When a neutral Pd vacancy (site 1 of 3) in Sr2MgPd4Sb3 (P-4m2) (30-atom cell) is calculated with LDA, the density of states within about 0.4 eV of the Fermi level is 0.445 states/eV per atom. We ran r2SCAN+D3(BJ)-ATM on the (10-10) surface of Sc3IrO (R-3c) (5.3 Å film) and found that its density of states within about 0.2 eV of the Fermi level is 0.716 states/eV per atom. We ran PBEsol on Cd4ZnSe2S2Te (C2) and found that its energy of formation is -0.54 eV per atom. When TaCrAlC (P-6m2) is calculated with N12, the density of states within about 0.2 eV of the Fermi level is 0.634 states/eV per atom, the spin polarisation near the Fermi level is 20.28 % and the largest spin moment on one atom is 0.450 μB. We ran r²SCAN on a V4MoPt5(110) slab (P4/mmm) (3.8 Å slab) and found that its mean distance to the nearest neighbour is 2.510 Å, its distance between the film's outermost nuclei is 1.842 Å and its shortest distance between two atoms is 2.440 Å. We ran HSE06 on HfIr8 (I4/mmm) (remark: doubtful: it includes the strain energy of another functional's geometry) and found that its energy of formation is -0.29 eV per atom. We ran LDA on a MnCoCdSi(110) slab (P4mm) (3.9 Å slab) and found that its density of states within about 0.2 eV of the Fermi level is 1.206 states/eV per atom, its spin polarisation near the Fermi level is -41.71 % and its largest spin moment on one atom is 2.993 μB. When a Cu-for-Ge substitution in GeF2 (P212121) (substitution level 1/8) is calculated with BEEF-vdW (remark: doubtful: it includes the strain energy of another functional's geometry), the substitution energy is 2.19 eV. We ran HSE06 on a neutral vacancy on the Ni sublattice (11-fold site) in ScNi6P4 (P-6m2) (33-atom simulation cell, with respect to the elemental phases) (remark: doubtful: it includes the strain energy of another functional's geometry) and found that its defect formation energy is 1.34 eV. We ran PBEsol on Ba2ZrS2Te2 (I4/mmm) and found that its volume is 30.4 Å³ per atom. We ran PBEsol+SOC on a Mg2CuAs2O8(001) slab (P-1) (6.2 Å slab) (remark: doubtful: it includes the strain energy of another functional's geometry) and found that its surface energy is 0.42 J/m². We ran r²SCAN on LaY3AgAu (I4/mmm) and found that its energy of formation is -0.42 eV per atom. When Sr3Cu4Al2 (C2/m) is calculated with r²SCAN, the density of states within about 0.2 eV of the Fermi level is 0.501 states/eV per atom. We ran PET-OMat-S (machine-learned potential) on Sc3Ru2IrAl3 (P-62m) and found that its bulk modulus is 127 GPa. We ran HSE06 on a free-standing 2D crystal of FeCuO (P4/nmm) (layer count 1) (remark: not the ground state; doubtful) and found that its work function is 4.16 eV. When a free-standing 2D crystal of As2O3 (C2) (3-layer slab) is calculated with rVV10, the ionization potential is 6.09 eV. When Sr5N2SeS (Cm) is calculated with r²SCAN, the energy of formation is -1.40 eV per atom. We ran BLYP+D3(BJ) on Al2InGaN4 (I-4) and found that its energy of mixing from In3GaN4 and Al3GaN4 in the I-42m structure is 25.69 meV/atom. When a PdAu4In(100) slab (C2/m) (17.4 Å slab) is calculated with r2SCAN+SOC, the work function is 4.96 eV. When BaCuSi2O6 (I4/mmm) is calculated with HSE06 (remark: doubtful), the theoretical widest gap near the Fermi level is 3.726 eV. We ran HSEsol on a (110) film of AuCu2Zn (about 9 Å thick ({101} on the underlying tetragonal axes), with Hg for the outermost Au) and found that its theoretical band gap is 0.00 eV. We ran r2SCAN-L on ZrTaW4 (P63mc) and found that its theoretical band gap is 0.00 eV. We ran r²SCAN on MgLa2Al (P4/mmm) and found that its density of states within about 0.2 eV of the Fermi level is 0.837 states/eV per atom and its mean Fermi velocity is 2.684 10⁵ m/s. We ran AM05 on a (110)-oriented slab of Co2Pt (~7 Å thick ({100} of the parent cubic lattice), outermost Co replaced by Fe) and found that its density of states within about 0.2 eV of the Fermi level is 1.208 states/eV per atom, its spin polarisation near the Fermi level is -54.74 % and its largest spin moment on one atom is 2.928 μB.